Calculated properties

Within HSE, Mg on Al's site next to a vacancy of N in wurtzite AlN (P63mc) (charge -1, spin 1/2, about Cs symmetry, nucleus: Al with 3 N at 1.90 to 1.94 Å, 3.12 Å from the atom with the most spin, mean of 2 alike) is found to have a ²⁷Al nuclear quadrupole coupling constant (NQCC) of 5.42 MHz, an electric field gradient asymmetry parameter of 0.45, an integrated spin magnetization in the atom's Voronoi volume of 0.134 electrons, a Ns↑ − Ns↓ in the atom's PAW sphere of 0.009 electrons, a l = 1 component of the spin population in the atom's PAW sphere of 0.021 electrons and an atomic d spin population ρd (PAW sphere) of 0.011 electrons.
The La-Zn pair (La_{Al}–Zn_{Al}) in alpha-Al₂O₃ (R-3c, #167) (charge 0, spin 1/2, about C1 symmetry, nucleus: Al with 6 O at 1.85 to 1.98 Å, 1.85 Å from the atom with the most spin) was studied in r2SCAN on HSE06 geometries (remark: the sign means little, as η is near 1), where its ²⁷Al nuclear quadrupole coupling constant (NQCC) equals 2.54 MHz.